DFT results

Task: estimate the HSE06 result for molybdenum on the zirconium site in monoclinic zirconium oxide (charge 0, spin 1, about C1 symmetry, nucleus: Zr with 7 O at 2.06 to 2.26 Å, 3.45 Å from the atom with the most spin) (remark: hardly checked against measurements for such a metal; the isotropic part lacks core polarization).
Answer: b(⁹¹Zr) (axial hf coupling, A∥ = a + 2b) -0.39 MHz